DFT results

According to HSE06 ΔSCF on r2SCAN geometries, the Si_B-V_B associate in c-BN (charge -2, atom: Si with 4 N at 1.61 to 1.74 Å, part of the defect) (remark: such values missed their lab check; the frozen core may make Si's shifts 10 to 20% too large) has a Si 2p core-level binding energy shift relative to substitutional Si on the B site in charge state +1 of -2.42 eV.
According to HSE06 ΔSCF, a Si atom (bonded to 3 N at 1.71 to 1.75 Å; 1.8 Å from the defect's centre; 1.6 Å into the amorphous Si3N4 from the interface at the metal face (0001) of Al0.25Ga0.75N) at an N vacancy (charge +1; 1.2 Å into the amorphous Si3N4 from the interface at the metal face (0001) of Al0.25Ga0.75N) in a stack of Si3N4 on the polar faces of Al0.25Ga0.75N (remark: atoms' shifts narrowly missed their lab check; one small model of the interface; the frozen core made Si's shifts 12% too large in test molecules) has a change in the same atom's Si 2p binding energy on introducing the defect of 0.58 eV.
According to r2SCAN ΔSCF on HSE06 geometries, a Si atom (bonded to 2 Si at 2.36 Å and 1 Ge at 2.47 Å; 2.1 Å from the defect's centre; 0.7 Å into the Si from the interface) at a Ge vacancy (charge -1; spin moment 1 μB; 0.7 Å into the Si0.5Ge0.5 from the interface) in a stack of epi-Si0.5Ge0.5 on (001) Si with no strain relaxation (remark: atoms' shifts narrowly missed their lab check; one small model of the interface; the mean of any spin-split line; includes a wider rearrangement of the stack; atoms move off their sites; the frozen core made Si's shifts 12% too large in test molecules; includes this model's interface dipole) has a Si 2p CLS vs. the mean BE in the defect-free Si0.5Ge0.5 interior of -0.87 eV.
According to r2SCAN ΔSCF on HSE06 geometries, a Si atom (bonded to 2 O at 1.59 to 1.67 Å, 1 C at 2.02 Å and 1 Si at 2.63 Å; 1.4 Å from the defect's centre; 1.5 Å into the amorphous SiO2 from the interface at the C face (000-1) of 4H-SiC) at an O vacancy (charge 0; 2.5 Å into the amorphous SiO2 from the interface at the C face (000-1) of 4H-SiC) in a stack of SiO2/4H-SiC (polar faces) (remark: atoms' shifts narrowly missed their lab check; one small model of the interface; the frozen core made Si's shifts 12% too large in test molecules; includes this model's interface dipole) has a ΔEB(Si 2p) relative to the mean EB inside the 4H-SiC without the defect of 1.44 eV.
According to HSE06 ΔSCF on r2SCAN geometries, the B_C-Be_Si associate in 4H-CSi (P63mc) (4H polytype, charge -1, on the C site with 4 Si at 1.89 Å and the Si site with 4 C at 1.89 to 1.90 Å, atom: Si with 3 C at 1.87 to 1.91 Å and 1 B at 1.92 Å, 1.9 Å from the defect) (remark: such values missed their lab check; the frozen core may make Si's shifts 10 to 20% too large) has a silicon 2p core-electron binding energy minus its value at the same site in the defect-free lattice of -0.93 eV and a Si 2p BE shift referenced to the mean over Si sites in the pristine host of -0.95 eV.
According to HSE06 ΔSCF, a Si atom (bonded to 4 O at 1.61 to 1.63 Å; 3.4 Å from the defect's centre; 1.7 Å into the amorphous SiO2 from the interface) at interstitial H (charge -1; 2.4 Å into the amorphous SiO2 from the interface) in a stack of SiO2 on Si(111) (remark: atoms' shifts narrowly missed their lab check; one small model of the interface; a bond of the stack has broken; the frozen core made Si's shifts 12% too large in test molecules; includes this model's interface dipole) has a Si 2p core-level shift relative to the mean binding energy inside defect-free Si of 3.00 eV.
At the r2SCAN ΔSCF on HSE06 geometries level, a Si atom (bonded to 4 Si at 2.30 to 2.48 Å; 3.5 Å from the defect's centre; 2.6 Å into the Si from the interface) at an N dangling bond (backed by two Si) with added H (charge +2; 0.1 Å into the amorphous Si3N4 from the interface) in a stack of Si3N4 on (001)-oriented Si (remark: atoms' shifts narrowly missed their lab check; one small model of the interface; includes a wider rearrangement of the stack; the frozen core made Si's shifts 12% too large in test molecules) shows a change in the same atom's Si 2p binding energy on introducing the defect of 0.66 eV.
At the HSE06 ΔSCF level, a Si atom (bonded to 1 H at 1.60 Å, 1 O at 1.63 Å and 2 Si at 2.33 to 2.34 Å; bonded to the added H; 0.4 Å into the Si0.75Ge0.25 from the interface) at interstitial H (charge +1; 1.4 Å into the Si0.75Ge0.25 from the interface) in a stack of SiO2 on Si0.75Ge0.25(110) biaxially strained to the Si lattice constant (remark: atoms' shifts narrowly missed their lab check; one small model of the interface; the frozen core made Si's shifts 12% too large in test molecules) shows a change in the same atom's Si 2p binding energy on introducing the defect of 0.96 eV.
At the PBEsol ΔSCF on HSE06 geometries level, a Si atom (bonded to 3 O at 1.65 to 1.67 Å and 1 Si at 2.38 Å; 1.4 Å from the defect's centre; 1.6 Å into the amorphous SiO2 from the interface) at an O vacancy (charge 0; 0.4 Å into the amorphous SiO2 from the interface) in a stack of Si3N4 capped with SiO2 (remark: atoms' shifts narrowly missed their lab check; one small model of the interface; the frozen core made Si's shifts 12% too large in test molecules; includes this model's interface dipole) shows a Si 2p BE shift (reference: mean peak position inside the amorphous Si3N4, defect absent) of 1.05 eV, a Si 2p core-level shift in the initial-state approximation, relative to the average for atoms inside the amorphous Si3N4 in the absence of the defect of 0.67 eV and a final-state contribution to the Si 2p core-level shift relative to the mean line inside defect-free amorphous Si3N4 of 0.38 eV.
According to HSE06 ΔSCF, a Si atom (bonded to 1 O at 1.70 Å and 2 Si at 2.42 to 2.43 Å; 0.0 Å from the defect's centre; 0.1 Å into the Si from the Si/SiO2 interface at the channel's lower face) at a Si dangling bond (backed by two Si and one O) (charge -1; 0.1 Å into the Si from the Si/SiO2 interface at the channel's lower face) in a stack of ZrO2 on Si(001) with an interfacial SiO2 layer (remark: atoms' shifts narrowly missed their lab check; one small model of the interface; the frozen core made Si's shifts 12% too large in test molecules) has a change in the same atom's Si 2p binding energy on introducing the defect of -1.63 eV.
At the PBEsol ΔSCF on HSE06 geometries level, a Si atom (bonded to 3 O at 1.66 to 1.84 Å and 1 Hf at 2.80 Å; 1.3 Å from the defect's centre; 0.7 Å into the amorphous SiO2 from the SiO2/HfO2 interface nearest the channel's upper face) at an O vacancy (charge 0; 0.1 Å into the amorphous HfO2 from the SiO2/HfO2 interface nearest the channel's upper face) in a stack of HfO2 on Si(001) with an interfacial SiO2 layer (remark: atoms' shifts narrowly missed their lab check; one small model of the interface; includes a wider rearrangement of the stack; atoms move off their sites; a final state kept from drawing electrons into an empty level; the frozen core made Si's shifts 12% too large in test molecules; includes this model's interface dipole) shows a Si 2p core-level shift relative to the mean binding energy inside defect-free Si of 2.44 eV, a Si 2p binding energy shift due to initial-state effects, relative to the line averaged over the silicon interior before the defect is introduced of 1.06 eV and a Si 2p BE shift due to core-hole screening, relative to the mean line inside the Si in the absence of the defect of 1.38 eV.
According to PBEsol ΔSCF on HSE06 geometries, a Si atom (bonded to 4 O at 1.56 to 1.66 Å; 3.5 Å from the defect's centre; 0.9 Å into the amorphous SiO2 from the interface) at an O vacancy with 2 Al in place of Hf and Zr beside it (charge +2; 1.2 Å into the orthorhombic Hf0.5Zr0.5O2 from the interface) in a stack of orthorhombic Hf0.5Zr0.5O2(100) on amorphous SiO2 (remark: atoms' shifts narrowly missed their lab check; one small model of the interface; the alloy is an ordered stand-in; the frozen core made Si's shifts 12% too large in test molecules) has a change in the same atom's Si 2p binding energy on introducing the defect of 0.59 eV, a Si 2p binding-energy shift excluding final-state screening, vs. the same atom with no defect of 0.49 eV and a final-state (screening) contribution to the Si 2p binding energy shift relative to the same atom in the defect-free structure of 0.10 eV.
At the r2SCAN ΔSCF level, As on B's site next to Si on B's site in cubic BAs (F-43m) (charge -1, atom: Si with 5 As at 2.27 to 2.52 Å, part of the defect) (remark: such values missed their lab check; one k-point can split like atoms by about 0.3 eV; the frozen core may make Si's shifts 10 to 20% too large; less sure, as charge may have moved towards the hole) shows a Si 2p core-level binding energy shift relative to substitutional Si on the B site in charge state +1 of -1.47 eV and a final-state screening term in ΔEB(Si 2p) relative to Si_B(q = +1) of -0.22 eV.
At the HSE06 ΔSCF level, a Si atom (bonded to 1 O at 1.67 Å, 1 C at 1.86 Å, 1 Si at 2.32 Å and 1 Ge at 2.33 Å; bonded to the added C; 0.7 Å into the Si0.75Ge0.25 from the Si0.75Ge0.25/SiO2 interface at the channel's upper face) at a Si dangling bond (backed by one Ge, one O and one Si) with added CH3 (charge 0; 0.2 Å into the amorphous SiO2 from the Si0.75Ge0.25/SiO2 interface at the channel's upper face) in a stack of HfO2/SiO2/Si0.75Ge0.25(001) (channel strained to Si) (remark: atoms' shifts narrowly missed their lab check; one small model of the interface; the alloy is an ordered stand-in; the frozen core made Si's shifts 12% too large in test molecules) shows a change in the same atom's Si 2p binding energy on introducing the defect of -0.06 eV.
At the PBEsol ΔSCF on HSE06 geometries level, a Si atom (bonded to 3 O at 1.67 to 1.71 Å; 2.2 Å from the defect's centre; 0.9 Å into the amorphous SiO2 from the interface) at an O vacancy with added 2 H (charge -2; 1.1 Å into the amorphous HfO2 from the interface) in a stack of amorphous HfO2 on amorphous SiO2 (remark: atoms' shifts narrowly missed their lab check; one small model of the interface; the frozen core made Si's shifts 12% too large in test molecules) shows a change in the same atom's Si 2p binding energy on introducing the defect of -1.77 eV, a Si 2p binding-energy shift excluding final-state screening, vs. the same atom with no defect of -1.21 eV and a final-state (screening) contribution to the Si 2p binding energy shift relative to the same atom in the defect-free structure of -0.56 eV.
According to r2SCAN ΔSCF on HSE06 geometries, a Si atom (bonded to 4 O at 1.57 to 1.78 Å; 1.9 Å from the defect's centre; 5.1 Å into the amorphous SiO2 from the interface) at an O vacancy (charge +2; 5.7 Å into the amorphous SiO2 from the interface) in a stack of amorphous SiO2 on amorphous InGaZnO4 (model 2) (remark: atoms' shifts narrowly missed their lab check; one small model of the interface; atoms move off their sites; the frozen core made Si's shifts 12% too large in test molecules) has a change in the same atom's Si 2p binding energy on introducing the defect of 2.24 eV.
At the HSE06 ΔSCF level, a Si atom (bonded to 4 Si at 2.35 to 2.37 Å; 4.1 Å from the defect's centre; 8.6 Å into the Si from the interface) at interstitial H (charge +1; 7.8 Å into the Si from the interface) in a stack of Al2O3 on (001)-oriented Si (remark: atoms' shifts narrowly missed their lab check; one small model of the interface; the frozen core made Si's shifts 12% too large in test molecules) shows a Si 2p core-level shift relative to the mean binding energy inside defect-free Si of 0.42 eV.
At the r2SCAN ΔSCF on HSE06 geometries level, a Si atom (bonded to 3 N at 1.64 to 1.71 Å; 1.9 Å from the defect's centre; 4.5 Å into the amorphous Si3N4 from the interface at the N face (000-1) of GaN) at an N vacancy (charge +3; 5.3 Å into the amorphous Si3N4 from the interface at the N face (000-1) of GaN) in a stack of Si3N4 on the polar faces of GaN (remark: atoms' shifts narrowly missed their lab check; one small model of the interface; includes a wider rearrangement of the stack; the frozen core made Si's shifts 12% too large in test molecules) shows a change in the same atom's Si 2p binding energy on introducing the defect of 1.23 eV.
According to r2SCAN ΔSCF on HSE06 geometries, a Si atom (bonded to 1 N at 1.83 Å and 3 Si at 2.34 to 2.47 Å; bonded to the added N; 1.7 Å into the Si from the interface) at a Si dangling bond (backed by three Si) with N in place of the Si (charge 0; 1.0 Å into the Si from the interface) in a stack of HfO2 on Si(001) (remark: atoms' shifts narrowly missed their lab check; one small model of the interface; the frozen core made Si's shifts 12% too large in test molecules) has a Si 2p core-level shift relative to the mean binding energy inside defect-free Si of 0.97 eV.
According to PBEsol ΔSCF on HSE06 geometries, a Si atom (bonded to 3 O at 1.63 to 1.66 Å and 1 Si at 2.56 Å; 1.4 Å from the defect's centre; 3.2 Å into the amorphous SiO2 from the interface) at an O vacancy (charge 0; 2.2 Å into the amorphous SiO2 from the interface) in a stack of SiO2 on Si0.5Ge0.5(001) biaxially strained to the Si lattice constant (remark: atoms' shifts narrowly missed their lab check; one small model of the interface; the alloy is an ordered stand-in; the frozen core made Si's shifts 12% too large in test molecules; includes this model's interface dipole) has a Si 2p CLS vs. the mean BE in the defect-free Si0.5Ge0.5 interior of 3.37 eV, a silicon 2p chemical shift excluding final-state screening, referred to the average photoemission line inside the Si0.5Ge0.5 without the defect of 1.80 eV and a Si 2p core-level shift due to final-state screening, measured from the interior average of the Si0.5Ge0.5 with the defect absent of 1.57 eV.
According to HSE06 ΔSCF, a Si atom (bonded to 4 O at 1.58 to 1.65 Å; 3.1 Å from the defect's centre; 6.1 Å into the amorphous SiO2 from the other interface) at an O vacancy (charge +2; 4.8 Å into the amorphous SiO2 from the interface) in a stack of a-Al2O3 on a-SiO2 (remark: atoms' shifts narrowly missed their lab check; one small model of the interface; atoms move off their sites; the frozen core made Si's shifts 12% too large in test molecules) has a change in the same atom's Si 2p binding energy on introducing the defect of 1.05 eV.
At the HSE06 ΔSCF level, a Si atom (bonded to 3 O at 1.63 to 1.66 Å and 1 Si at 2.47 Å; 1.4 Å from the defect's centre; 1.3 Å into the amorphous Si2N2O from the interface) at an O vacancy (charge 0; 0.1 Å into the Si from the interface) in a stack of Si2N2O on Si(001) (remark: atoms' shifts narrowly missed their lab check; one small model of the interface; the frozen core made Si's shifts 12% too large in test molecules; includes this model's interface dipole) shows a Si 2p core-level shift relative to the mean binding energy inside defect-free Si of 2.95 eV.
According to r2SCAN ΔSCF, the Si_Zr-Ta_Zr associate in monoclinic O2Zr (charge +1, atom: Si with 4 O at 1.64 to 1.71 Å, part of the defect) (remark: such values missed their lab check; the frozen core may make Si's shifts 10 to 20% too large) has a Si 2p core-level binding energy shift relative to substitutional Si on the Zr site in charge state 0 of 0.03 eV, an initial-state contribution to the Si 2p core-level shift relative to substitutional Si on the Zr site in charge state 0 of 0.02 eV and a final-state screening term in ΔEB(Si 2p) relative to Si_Zr(q = 0) of 0.01 eV.
At the HSE06 ΔSCF level, a Si atom (bonded to 2 O at 1.59 Å, 1 N at 1.82 Å and 1 Si at 2.37 Å; 1.3 Å from the defect's centre; 1.1 Å into the amorphous SiO2 from the interface at the N face (000-1) of GaN) at an O vacancy (charge 0; 1.3 Å into the amorphous SiO2 from the interface at the N face (000-1) of GaN) in a stack of SiO2 on the polar faces of GaN (remark: atoms' shifts narrowly missed their lab check; one small model of the interface; the frozen core made Si's shifts 12% too large in test molecules) shows a Si 2p BE shift (reference: mean peak position inside the amorphous SiO2, defect absent) of -1.87 eV.